{"formula": "Ge-O bond breaking by OH⁻(aq) in GeO2 modeled as a GeCl3-OGeH3 cluster", "case": "1 M etchant, 3 more waters treated explicitly, associative channel", "xc": "LC-ωPBE-D3(BJ)/SMD//B3LYP-D4", "remark": "this method missed its lab check", "ΔG of the reactant complex vs. separated reactants (25 °C) [kJ/mol]": 39.7, "ΔG‡(TS1) vs. separated reactants (Ge–O formation + H transfer, 25 °C) [kJ/mol]": 49.2, "G(first intermediate, adduct) − G(separated reactants) at 25 °C [kJ/mol]": -53.8, "Gibbs free energy of TS2 (Ge–O bond formation) relative to the separated reactants at 25 °C [kJ/mol]": -26.9, "G_rel of intermediate 2 (adduct, 25 °C, reference: reactants at infinite separation) [kJ/mol]": -33.1, "ΔG(separated reactants → TS3) at 25 °C with 2 H transfers in TS3 [kJ/mol]": -3.7}
{"formula": "splitting of the silicon model compound SiH2(SiH3)-SiH3 at the Si-Si bond by H3PO4 in water", "case": "3 additional explicit water molecules, 1 M etchant, direct pathway without adduct formation", "xc": "PBE0-D3(BJ)/SMD//B3LYP-D4", "remark": "this method missed its lab check", "ΔG of the reactant complex vs. separated reactants (25 °C) [kJ/mol]": 29.0, "Gibbs energy at 25 °C of the activated complex (forming Si···O, breaking Si···Si, transfer of 2 H) minus that of the isolated reactants [kJ/mol]": 132.5, "product-complex free energy at 25 °C, referenced to the free reactants [kJ/mol]": -23.5}
{"formula": "the aqueous cleavage of the Si-H bond of Si(OSiH3)3-H (a cluster model of silicon's native oxide) by NH2O⁻", "case": "3 further explicit waters, etchant at 1 mol/L, associative path", "xc": "ωB97M-V/C-PCM//B3LYP-D4", "remark": "this method missed its lab check", "ΔG of the reactant complex vs. separated reactants (25 °C) [kJ/mol]": 38.0, "G(first intermediate, adduct) − G(separated reactants) at 25 °C [kJ/mol]": -18.2, "G_rel of the second TS (H transfer and Si–O bond formation, 25 °C, zero at the isolated reactants) [kJ/mol]": 29.9, "G_rel of intermediate 2 (adduct, 25 °C, reference: reactants at infinite separation) [kJ/mol]": 14.6, "Gibbs energy of the third transition state relative to the separated reactants (Si-H breaks and H transfer, 25 °C) [kJ/mol]": 38.3, "product-complex free energy at 25 °C, referenced to the free reactants [kJ/mol]": -100.6}
{"formula": "aqueous cleavage of the Si-O bond of Si(OH)2-O in the ring Si(OH)2O(SiH2O)3 (a cluster model of SiO2) by F⁻", "case": "1 M etchant, 3 more waters treated explicitly, associative channel", "xc": "LC-ωPBE-D3(BJ)/SMD//B3LYP-D4", "remark": "this method missed its lab check", "ΔG of the reactant complex vs. separated reactants (25 °C) [kJ/mol]": 21.1, "ΔG‡(TS1) vs. separated reactants (Si–F formation, 25 °C) [kJ/mol]": 39.6, "free energy of the adduct intermediate relative to the isolated reactants at 25 °C [kJ/mol]": 34.3, "Gibbs energy at 25 °C of the second transition state, where the silicon–oxygen bond breaks, referenced to infinitely separated reactants [kJ/mol]": 68.9, "product-complex free energy at 25 °C, referenced to the free reactants [kJ/mol]": 38.9}
{"formula": "Si(OSiH3)2(SiH3)-SiH3 + OH⁻ reaction in water (Si-Si cleavage, cluster model of Si under native SiO_x)", "case": "1 M etchant, 3 more waters treated explicitly, associative channel", "xc": "ωB97M-V/SMD//B3LYP-D4", "remark": "this method missed its lab check", "ΔG of the reactant complex vs. separated reactants (25 °C) [kJ/mol]": 36.1, "G(first intermediate, adduct) − G(separated reactants) at 25 °C [kJ/mol]": -1.8, "free energy of the second transition state (Si–Si bond breaking) with respect to the isolated reactants at 25 °C [kJ/mol]": 4.7, "G_rel of intermediate 2 after bond scission and attachment of a new group to the center (25 °C, reference: separated reactants) [kJ/mol]": -18.6, "ΔG‡ for H transfer via TS3 measured from the separated reactants at 25 °C [kJ/mol]": -17.3, "product-complex free energy at 25 °C, referenced to the free reactants [kJ/mol]": -136.1}
{"formula": "aqueous cleavage of the P-O bond of PO(OH)2-OPO(OH)2 (a cluster model of phosphosilicate glass) by water (helped by H3PO4)", "case": "3 additional explicit water molecules, 1 M etchant, direct pathway without adduct formation", "xc": "r2SCAN-D4/SMD//B3LYP-D4", "remark": "this method missed its lab check", "ΔG of the reactant complex vs. separated reactants (25 °C) [kJ/mol]": -54.4, "Gibbs energy of activation Δ‡G at 25 °C referenced to the separated reactants (P–O bond making and breaking, 2 hydrogen transfers) [kJ/mol]": 56.9, "product-complex free energy at 25 °C, referenced to the free reactants [kJ/mol]": -78.9}
{"formula": "aqueous cleavage of the Ge-N bond of Ge(OH)3-NHGeH3 (a cluster model of germanium oxynitride) by HF2⁻", "case": "1 M etchant, 3 more waters treated explicitly, associative channel", "xc": "ωB97M-V/SMD//B3LYP-D4", "remark": "this method missed its lab check", "ΔG of the reactant complex vs. separated reactants (25 °C) [kJ/mol]": 16.2, "ΔG‡(TS1) vs. separated reactants (Ge–F formation, 25 °C) [kJ/mol]": 22.8, "G(first intermediate, adduct) − G(separated reactants) at 25 °C [kJ/mol]": -23.5, "Gibbs free energy of TS2 (Ge–F bond formation) relative to the separated reactants at 25 °C [kJ/mol]": -1.2, "G_rel of intermediate 2 (adduct, 25 °C, reference: reactants at infinite separation) [kJ/mol]": -26.2, "relative Gibbs energy of TS3 (Ge-N scission, 25 °C, separated reactants = 0) [kJ/mol]": 5.6}
{"formula": "hydrolysis of the Ge–Sn bond in the GeSn cluster model GeF3-SnH3 by H2O in aqueous solution", "case": "neat H₂O, associative path, 3 added explicit H₂O", "xc": "PBE0-D3(BJ)/SMD//B3LYP-D4", "remark": "this method missed its lab check", "ΔG of the reactant complex vs. separated reactants (25 °C) [kJ/mol]": 22.4, "G(first intermediate, adduct) − G(separated reactants) at 25 °C [kJ/mol]": 44.1, "Gibbs free energy ΔG at 25 °C of the second transition state, involving cleavage of the Ge–Sn bond and 2 hydrogen transfers, referenced to infinitely separated reactants [kJ/mol]": 162.8, "G_rel of intermediate 2 after bond scission and attachment of a new group to the center (25 °C, reference: separated reactants) [kJ/mol]": 152.0, "ΔG‡ for H transfer via TS3 measured from the separated reactants at 25 °C [kJ/mol]": 162.1, "product-complex free energy at 25 °C, referenced to the free reactants [kJ/mol]": 47.6}
{"formula": "Si–Si bond cleavage by water in the presence of aqueous ethylenediamine in the Si model cluster SiH(SiH3)2-SiH3", "case": "1 M etchant, 3 more waters treated explicitly, associative channel", "xc": "PBE0-D3(BJ)/SMD//B3LYP-D4", "remark": "this method missed its lab check", "ΔG of the reactant complex vs. separated reactants (25 °C) [kJ/mol]": 24.5, "ΔG‡(TS1) vs. separated reactants (Si–O formation, 25 °C) [kJ/mol]": 70.9, "G(first intermediate, adduct) − G(separated reactants) at 25 °C [kJ/mol]": 58.3, "Gibbs free energy of TS2 (Si–Si cleavage and H transfer) relative to the separated reactants at 25 °C [kJ/mol]": 70.4, "G_rel of intermediate 2 after bond scission and attachment of a new group to the center (25 °C, reference: separated reactants) [kJ/mol]": 64.1, "ΔG‡ for H transfer via TS3 measured from the separated reactants at 25 °C [kJ/mol]": 72.6}
{"formula": "aqueous cleavage of the Si-N bond of Si(OH)3-NH2 (a cluster model of silicon nitride) by water (helped by NH4⁺)", "case": "1 M etchant, 3 more waters treated explicitly, associative channel", "xc": "DLPNO-CCSD(T)/CBS//B3LYP-D4 plus ωB97M-V/SMD solvation", "remark": "this method missed its lab check", "ΔG of the reactant complex vs. separated reactants (25 °C) [kJ/mol]": 27.6, "ΔG‡(TS1) vs. separated reactants (Si–O formation + H transfer, 25 °C) [kJ/mol]": 44.4, "G(first intermediate, adduct) − G(separated reactants) at 25 °C [kJ/mol]": 34.3, "ΔG‡ of TS2 (2 H transfers) measured from the separated reactants at 25 °C [kJ/mol]": 39.1, "G_rel of intermediate 2 (adduct, 25 °C, reference: reactants at infinite separation) [kJ/mol]": -0.3, "relative Gibbs energy of TS3 (Si-N scission, 25 °C, separated reactants = 0) [kJ/mol]": 13.7}
{"formula": "the aqueous cleavage of the Si-N bond of SiF3-N(SiH3)2 (a cluster model of silicon nitride) by NH2O⁻", "case": "3 further explicit waters, etchant at 1 mol/L, associative path", "xc": "ωB97M-V/SMD//B3LYP-D4", "remark": "this method missed its lab check", "ΔG of the reactant complex vs. separated reactants (25 °C) [kJ/mol]": 273.7, "G(first intermediate, adduct) − G(separated reactants) at 25 °C [kJ/mol]": -29.9, "G_rel of the second TS (H transfer and Si–O bond formation, 25 °C, zero at the isolated reactants) [kJ/mol]": -17.0, "G_rel of intermediate 2 (adduct, 25 °C, reference: reactants at infinite separation) [kJ/mol]": -73.7, "relative Gibbs energy of TS3 (Si-N scission, 25 °C, separated reactants = 0) [kJ/mol]": -56.4, "relative Gibbs energy of intermediate 3 (adduct, 25 °C, separated reactants = 0) [kJ/mol]": -91.1}
{"formula": "hydrolytic cleavage of the Si-C bond in aqueous Si(OSiH3)3-CH3 (a cluster representing a low-k OSG dielectric)", "case": "neat H₂O, associative path, 3 added explicit H₂O", "xc": "r2SCAN-D4/SMD//B3LYP-D4", "remark": "this method missed its lab check", "ΔG of the reactant complex vs. separated reactants (25 °C) [kJ/mol]": 24.4, "ΔG_TS1 vs. isolated reactants (Si–O bond making plus 2 H transfers, T = 25 °C) [kJ/mol]": 101.1, "relative free energy of TS2 at 25 °C (Si-C cleavage and H transfer, separated reactants taken as zero) [kJ/mol]": 185.2, "product-complex free energy at 25 °C, referenced to the free reactants [kJ/mol]": -70.1}
{"formula": "aqueous cleavage of the Si-O bond of Si(OH)2-O in the ring Si(OH)2O(SiH2O)4 (a cluster model of SiO2) by water", "case": "neat H₂O, associative path, 3 added explicit H₂O", "xc": "PBE0-D3(BJ)/SMD//B3LYP-D4", "remark": "this method missed its lab check", "ΔG of the reactant complex vs. separated reactants (25 °C) [kJ/mol]": 3.5, "ΔG‡(TS1) vs. separated reactants (Si–O formation, 25 °C) [kJ/mol]": 53.4, "G(first intermediate, adduct) − G(separated reactants) at 25 °C [kJ/mol]": 50.7, "G_rel of intermediate 2 (adduct, 25 °C, reference: reactants at infinite separation) [kJ/mol]": 77.6, "relative Gibbs energy of intermediate 3 (adduct, 25 °C, separated reactants = 0) [kJ/mol]": 73.2, "product-complex free energy at 25 °C, referenced to the free reactants [kJ/mol]": 17.4}
{"formula": "SiH2(SiH3)-H + H2O2 reaction (aqueous Si-H oxidation, cluster model of Si)", "case": "3 extra explicit waters, c(etchant) = 1 mol/L, oxidation in one step", "xc": "ωB97M-V/C-PCM//B3LYP-D4", "remark": "this method missed its lab check", "ΔG of the reactant complex vs. separated reactants (25 °C) [kJ/mol]": 35.5, "Gibbs energy at 25 °C of the activated complex (forming Si···O and H···O, breaking Si···H and O···O) minus that of the isolated reactants [kJ/mol]": 148.0, "product-complex free energy at 25 °C, referenced to the free reactants [kJ/mol]": -389.3}
{"formula": "Si-O bond breaking by H2F3⁻(aq) in SiO2 modeled as a Si(OH)2F-OSiH3 cluster", "case": "1 M etchant, 3 more waters treated explicitly, associative channel", "xc": "LC-ωPBE-D3(BJ)/SMD//B3LYP-D4", "remark": "this method missed its lab check", "ΔG of the reactant complex vs. separated reactants (25 °C) [kJ/mol]": 14.2, "ΔG‡(TS1) vs. separated reactants (Si–F formation, 25 °C) [kJ/mol]": 41.1, "free energy of the adduct intermediate relative to the isolated reactants at 25 °C [kJ/mol]": 12.1, "Gibbs free energy ΔG at 25 °C of the second transition state, involving cleavage of the Si–O bond and 2 hydrogen transfers, referenced to infinitely separated reactants [kJ/mol]": 38.7, "product-complex free energy at 25 °C, referenced to the free reactants [kJ/mol]": 15.9}
{"formula": "the aqueous cleavage of the Si-Si bond of Si(OH)3-SiH3 (a cluster model of silicon) by HF with HCl", "case": "3 further explicit waters, etchant at 1 mol/L, its parts already together, associative path", "xc": "PBE0-D3(BJ)/SMD//B3LYP-D4", "remark": "this method missed its lab check", "ΔG of the reactant complex vs. separated reactants (25 °C) [kJ/mol]": 12.5, "ΔG‡(TS1) vs. separated reactants (Si–F formation + H transfer, 25 °C) [kJ/mol]": 65.5, "free energy of the adduct intermediate relative to the isolated reactants at 25 °C [kJ/mol]": 45.3, "ΔG(TS2) vs. separated reactants (Si–Si cleavage, 2 H transfers, 25 °C) [kJ/mol]": 95.7, "product-complex free energy at 25 °C, referenced to the free reactants [kJ/mol]": -99.5}
{"formula": "reaction Si(SiH3)(OH)2-SiH3 + HF2⁻ (Si-Si cleavage, aqueous, Si cluster model)", "case": "1 M etchant, 3 more waters treated explicitly, associative channel", "xc": "DLPNO-CCSD(T)/CBS//B3LYP-D4 plus ωB97M-V/SMD solvation", "remark": "this method missed its lab check", "ΔG of the reactant complex vs. separated reactants (25 °C) [kJ/mol]": 16.4, "ΔG_TS1 vs. isolated reactants (Si–F bond making plus 2 H transfers, T = 25 °C) [kJ/mol]": 56.2, "G(first intermediate, adduct) − G(separated reactants) at 25 °C [kJ/mol]": 35.9, "free energy of the second transition state (Si–Si bond breaking) with respect to the isolated reactants at 25 °C [kJ/mol]": 56.9, "G_rel of intermediate 2 after bond scission and attachment of a new group to the center (25 °C, reference: separated reactants) [kJ/mol]": 45.0, "product-complex free energy at 25 °C, referenced to the free reactants [kJ/mol]": -105.9}
{"formula": "the aqueous cleavage of the In-N bond of InCl2(H2O)-NH2 (a cluster model of InN) by HCl", "case": "3 further explicit waters, etchant at 1 mol/L, its parts already together, a path on which the metal first binds the new group", "xc": "LC-ωPBE-D3(BJ)/SMD//B3LYP-D4", "remark": "this method missed its lab check; includes the metal's uptake of water; the metal may hold too few waters", "ΔG of the reactant complex vs. separated reactants (25 °C) [kJ/mol]": -52.7, "ΔG‡(TS1) vs. separated reactants (In–Cl formation, 25 °C) [kJ/mol]": -28.2, "ΔG(separated reactants → intermediate) at 25 °C, with the bond still intact and a new ligand other than water on the metal [kJ/mol]": -58.7, "Gibbs energy at 25 °C of the second transition state, where the indium–nitrogen bond breaks, referenced to infinitely separated reactants [kJ/mol]": -7.9, "product-complex free energy at 25 °C, referenced to the free reactants [kJ/mol]": -42.4}
{"formula": "the aqueous cleavage of the Ga-P bond of GaCl2(H2O)-PH2 (a cluster model of GaP) by acid hydrolysis with H3O⁺", "case": "3 further explicit waters, etchant at 1 mol/L, hydrolysis", "xc": "r2SCAN-D4/SMD//B3LYP-D4", "remark": "this method missed its lab check; includes the metal's uptake of water; the metal may hold too few waters", "ΔG of the reactant complex vs. separated reactants (25 °C) [kJ/mol]": 19.8, "Gibbs free energy of the first transition state (H transfer) relative to the separated reactants at 25 °C [kJ/mol]": 43.3, "G_INT − ΣG(isolated reactants) at 25 °C for the intact-bond intermediate with nothing new on the metal apart from water [kJ/mol]": 9.6, "Gibbs energy at 25 °C of the second transition state, where the gallium–phosphorus bond breaks, referenced to infinitely separated reactants [kJ/mol]": 15.6, "product-complex free energy at 25 °C, referenced to the free reactants [kJ/mol]": 4.2}
{"formula": "the aqueous cleavage of the Si-B bond of SiH2(OH)-BH3⁻ (a cluster model of boron-doped silicon) by F⁻", "case": "3 further explicit waters, etchant at 1 mol/L, direct path with no adduct", "xc": "LC-ωPBE-D3(BJ)/SMD//B3LYP-D4", "remark": "this method missed its lab check; continuum solvation is poor at so high a charge", "ΔG of the reactant complex vs. separated reactants (25 °C) [kJ/mol]": 28.5, "Gibbs free energy of the first transition state (H transfer) relative to the separated reactants at 25 °C [kJ/mol]": 157.3, "Gibbs energy of the uncleaved intermediate referenced to infinitely separated reactants at 25 °C [kJ/mol]": 84.2, "Gibbs energy of the second transition state relative to the separated reactants (Si-F forms and Si-B breaks, 25 °C) [kJ/mol]": 101.8, "product-complex free energy at 25 °C, referenced to the free reactants [kJ/mol]": -41.3}
{"formula": "HCl attack on an Al(OH)2(H2O)-NHAl(OH)2(H2O) cluster representing AlN with Al–N bond rupture in aqueous medium", "case": "3 extra explicit H2O, [preassociated etchant] = 1 M, via initial coordination of the entering group to the metal", "xc": "ωB97M-V/SMD//B3LYP-D4", "remark": "this method missed its lab check; includes the metal's uptake of water; the metal may hold too few waters; forms with a further bridge, which can be much lower, were left out", "ΔG of the reactant complex vs. separated reactants (25 °C) [kJ/mol]": -37.0, "ΔG‡(TS1) vs. separated reactants (Al–Cl formation, 25 °C) [kJ/mol]": -8.8, "ΔG(separated reactants → intermediate) at 25 °C, with the bond still intact and a new ligand other than water on the metal [kJ/mol]": -20.0, "Gibbs energy at 25 °C of the second transition state, where the aluminum–nitrogen bond breaks, referenced to infinitely separated reactants [kJ/mol]": 17.0, "product-complex free energy at 25 °C, referenced to the free reactants [kJ/mol]": -61.8}
{"formula": "GeF3-OSiH3 + HF2⁻ reaction (aqueous, Ge-O cleavage, SiGe oxide cluster model)", "case": "1 M etchant, 3 more waters treated explicitly, associative channel", "xc": "ωB97M-V/SMD//B3LYP-D4", "remark": "this method missed its lab check", "ΔG of the reactant complex vs. separated reactants (25 °C) [kJ/mol]": 32.6, "G(first intermediate, adduct) − G(separated reactants) at 25 °C [kJ/mol]": -53.1, "G_rel of the second TS (H transfer and Ge–F bond formation, 25 °C, zero at the isolated reactants) [kJ/mol]": -43.9, "G_rel of intermediate 2 (adduct, 25 °C, reference: reactants at infinite separation) [kJ/mol]": -85.7, "relative Gibbs energy of intermediate 3 (adduct, 25 °C, separated reactants = 0) [kJ/mol]": -89.1, "ΔG‡ of TS4 (Ge–O bond scission) measured from the separated reactants at 25 °C [kJ/mol]": -42.5}
{"formula": "HF attack on a GeH2(OH)-SnH3 cluster representing GeSn with Ge–Sn bond rupture in aqueous medium", "case": "1 M etchant, 3 more waters treated explicitly, associative channel", "xc": "r2SCAN-D4/SMD//B3LYP-D4", "remark": "this method missed its lab check", "ΔG of the reactant complex vs. separated reactants (25 °C) [kJ/mol]": 13.0, "ΔG_TS1 vs. isolated reactants (Ge–F bond making plus 4 H transfers, T = 25 °C) [kJ/mol]": 53.3, "G(first intermediate, adduct) − G(separated reactants) at 25 °C [kJ/mol]": 12.6, "free-energy change from the separated reactants to the second transition state (Ge–Sn bond scission accompanied by hydrogen transfer) at 25 °C [kJ/mol]": 95.6, "G_rel of intermediate 2 after bond scission and attachment of a new group to the center (25 °C, reference: separated reactants) [kJ/mol]": 86.0, "ΔG‡ for H transfer via TS3 measured from the separated reactants at 25 °C [kJ/mol]": 100.8}
{"formula": "cleavage of the Si–N bond of the silicon nitride cluster model Si(OH)3-NH2 by HF in aqueous solution", "case": "1 M etchant, 3 more waters treated explicitly, associative channel", "xc": "r2SCAN-D4/SMD//B3LYP-D4", "remark": "this method missed its lab check", "ΔG of the reactant complex vs. separated reactants (25 °C) [kJ/mol]": -10.4, "ΔG‡(TS1) vs. separated reactants (Si–F formation, 25 °C) [kJ/mol]": -1.0, "free energy of the adduct intermediate relative to the isolated reactants at 25 °C [kJ/mol]": -47.8, "Gibbs energy at 25 °C of the second transition state, where the silicon–nitrogen bond breaks, referenced to infinitely separated reactants [kJ/mol]": -30.1, "product-complex free energy at 25 °C, referenced to the free reactants [kJ/mol]": -59.8}
{"formula": "cleavage of the Si-Si bond in the Si model cluster Si(OH)3-SiH3 by HO2⁻ in aqueous solution with retention of the anion's O-O bond", "case": "1 M etchant, 3 more waters treated explicitly, associative channel", "xc": "LC-ωPBE-D3(BJ)/SMD//B3LYP-D4", "remark": "this method missed its lab check", "ΔG of the reactant complex vs. separated reactants (25 °C) [kJ/mol]": -15.6, "ΔG‡(TS1) vs. separated reactants (Si–O formation, 25 °C) [kJ/mol]": 21.8, "G(first intermediate, adduct) − G(separated reactants) at 25 °C [kJ/mol]": 9.0, "free energy of the second transition state (Si–Si bond breaking) with respect to the isolated reactants at 25 °C [kJ/mol]": 46.9, "G_rel of intermediate 2 after bond scission and attachment of a new group to the center (25 °C, reference: separated reactants) [kJ/mol]": 15.1, "ΔG‡ for H transfer via TS3 measured from the separated reactants at 25 °C [kJ/mol]": 17.6}
{"formula": "oxidation of the Si–Sn bond in the SiGeSn cluster model SiH2(OH)-SnH3 by H2O2 in aqueous solution", "case": "1 M etchant, +3 explicit H2O, multi-step oxidation", "xc": "ωB97M-V/SMD//B3LYP-D4", "remark": "this method missed its lab check", "ΔG of the reactant complex vs. separated reactants (25 °C) [kJ/mol]": 24.0, "ΔG(separated reactants → TS1) at 25 °C for Si–Sn cleavage with Si–O formation and H transfer [kJ/mol]": 62.6, "ΔG(separated reactants → intermediate) at 25 °C, with the bond cleaved and a new substituent on the central atom [kJ/mol]": 52.6, "Gibbs energy of the second transition state relative to the separated reactants (Sn-O forms, O-O breaks and H transfer, 25 °C) [kJ/mol]": 82.4, "product-complex free energy at 25 °C, referenced to the free reactants [kJ/mol]": -442.2}
{"formula": "Si-N bond breaking by HF2⁻(aq) in SiBN modeled as a Si(NH2)3-NHBH2 cluster", "case": "1 M etchant, 3 more waters treated explicitly, associative channel", "xc": "LC-ωPBE-D3(BJ)/SMD//B3LYP-D4", "remark": "this method missed its lab check", "ΔG of the reactant complex vs. separated reactants (25 °C) [kJ/mol]": 19.0, "ΔG‡(TS1) vs. separated reactants (Si–F formation, 25 °C) [kJ/mol]": 29.0, "G(first intermediate, adduct) − G(separated reactants) at 25 °C [kJ/mol]": -17.8, "ΔG(separated reactants → TS2) at 25 °C (H transfer) [kJ/mol]": 76.9, "G_rel of intermediate 2 (adduct, 25 °C, reference: reactants at infinite separation) [kJ/mol]": 51.4, "free energy of the third transition state (Si-N bond breaking with hydrogen transfer) with respect to the isolated reactants at 25 °C [kJ/mol]": 59.1}
{"formula": "aqueous cleavage of the Si-O bond of Si(OSiH3)2F-OSiH3 (a cluster model of SiO2) by water (helped by NH4⁺)", "case": "1 M etchant, 3 more waters treated explicitly, associative channel", "xc": "ωB97M-V/SMD//B3LYP-D4", "remark": "this method missed its lab check", "ΔG of the reactant complex vs. separated reactants (25 °C) [kJ/mol]": 35.8, "ΔG‡(TS1) vs. separated reactants (Si–O formation, 25 °C) [kJ/mol]": 54.0, "G(first intermediate, adduct) − G(separated reactants) at 25 °C [kJ/mol]": 45.1, "G_rel of intermediate 2 (adduct, 25 °C, reference: reactants at infinite separation) [kJ/mol]": 66.3, "relative Gibbs energy of intermediate 3 (adduct, 25 °C, separated reactants = 0) [kJ/mol]": 64.6, "product-complex free energy at 25 °C, referenced to the free reactants [kJ/mol]": 36.8}
{"formula": "ethylenediamine-assisted Si–O hydrolysis step in the aqueous etching of SiO2 (modeled by the Si(OSiH3)F2-OSiH3 cluster)", "case": "1 M etchant, 3 more waters treated explicitly, associative channel", "xc": "ωB97M-V/C-PCM//B3LYP-D4", "remark": "this method missed its lab check", "ΔG of the reactant complex vs. separated reactants (25 °C) [kJ/mol]": 25.9, "ΔG‡(TS1) vs. separated reactants (Si–O formation, 25 °C) [kJ/mol]": 32.0, "G(first intermediate, adduct) − G(separated reactants) at 25 °C [kJ/mol]": 22.7, "ΔG‡ of TS2 (2 H transfers) measured from the separated reactants at 25 °C [kJ/mol]": 24.3, "G_rel of intermediate 2 (adduct, 25 °C, reference: reactants at infinite separation) [kJ/mol]": -27.1, "relative Gibbs energy of intermediate 3 (adduct, 25 °C, separated reactants = 0) [kJ/mol]": -1.4}
{"formula": "oxidative attack of CH3C(O)OOH on the Si–H bond of the SiGe model cluster Si(GeH3)(SiH3)(OH)-H in aqueous solution", "case": "1 M etchant, +3 explicit H2O, multi-step oxidation", "xc": "ωB97M-V/C-PCM//B3LYP-D4", "remark": "this method missed its lab check", "ΔG of the reactant complex vs. separated reactants (25 °C) [kJ/mol]": 24.9, "G(first intermediate, adduct) − G(separated reactants) at 25 °C [kJ/mol]": 84.1, "G_rel of intermediate 2 (adduct, 25 °C, reference: reactants at infinite separation) [kJ/mol]": 29.7, "Gibbs energy of the third transition state relative to the separated reactants (H-O forms, Si-H breaks, O-O breaks and 3 H transfers, 25 °C) [kJ/mol]": 111.7, "product-complex free energy at 25 °C, referenced to the free reactants [kJ/mol]": -421.3}
{"formula": "reaction of liquid water with GeH(SiH3)F-H (a cluster model of SiGe) that breaks the Ge-H bond", "case": "neat H₂O, associative path, 3 added explicit H₂O", "xc": "r2SCAN-D4/SMD//B3LYP-D4", "remark": "this method missed its lab check", "ΔG of the reactant complex vs. separated reactants (25 °C) [kJ/mol]": 17.4, "free energy of the adduct intermediate relative to the isolated reactants at 25 °C [kJ/mol]": 16.5, "free-energy change at 25 °C on going from the separated reactants to the second transition state (in which Ge–H breaks and 4 H transfers occur) [kJ/mol]": 110.9, "product-complex free energy at 25 °C, referenced to the free reactants [kJ/mol]": -2.4}
{"formula": "Ge-Si bond breaking by OH⁻(aq) in SiGe modeled as a GeH(GeH3)(SiH3)-SiH3 cluster", "case": "3 additional explicit water molecules, 1 M etchant, direct pathway without adduct formation", "xc": "LC-ωPBE-D3(BJ)/SMD//B3LYP-D4", "remark": "this method missed its lab check", "ΔG of the reactant complex vs. separated reactants (25 °C) [kJ/mol]": 31.8, "ΔG(separated reactants → intermediate) at 25 °C, with the bond cleaved and a new substituent on the central atom [kJ/mol]": 131.7, "ΔG(separated reactants → TS2) at 25 °C (H transfer) [kJ/mol]": 138.2, "product-complex free energy at 25 °C, referenced to the free reactants [kJ/mol]": 42.1}